Calculated properties

formula & symmetry & case & method & remark & result & experimental value \\
\hline
Hg2TeF5 & #42 & - & r2SCAN+rVV10 & - & formation energy -1.78 eV/atom & - \\
BeZn2SiAs2Se2 & #115 & temperature: 300 & Boltzmann equation in PET-MAD, on a structure that the potential relaxed and DFT didn't & - & off-diagonal fraction κ_OD/κ_L at room temperature (phonon Boltzmann transport, MLFF) 0.29 %; four-phonon scattering fraction for heat-carrying phonons at room temperature (BTE, MLIP) 7.3 %; cutoff MFP giving half of the total lattice thermal conductivity at room temperature by the BTE with a machine-learned force field 135.4 nm; a-axis lattice thermal conductivity at room temperature (BTE, machine-learned potential) 24.60 W/m-K; κ_lat along the b axis at room temperature from the phonon Boltzmann equation with a machine-learned potential 24.60 W/m-K; κ_L along c at room temperature (MLIP-BTE) 16.88 W/m-K & - \\
Ga2Ge2As & I41/amd & (101) surface & r2SCAN & - & vacuum work function 4.88 eV & - \\
Mg9GaO8 & #164 & - & r2SCAN, for the best-conducting or the mean polarisation & - & first plasmon energy E_p (best-conducting or mean polarisation) 2.41 eV & - \\
NdHf3S6(110) & #141 & - & r2SCAN+rVV10 & - & vacuum work function 3.55 eV & - \\
La4Ti3O12 & #148 & - & r2SCAN & without LO-TO splitting & highest optical phonon frequency at Γ 756 1/cm & - \\
Ta2N (ditantalum nitride) & #58 & - & r2SCAN & - & shear modulus 144 GPa; modulus of elasticity in tension 372 GPa & Ta2N (P63/mmc): Young's modulus = 350 GPa (as-sputtered, less dense than annealed film, on sapphire, nanoindentation) \\
MnCuAs (copper manganese arsenide) & #62 & (210) slab & r2SCAN & - & surface energy γ 0.67 J m-2 & - \\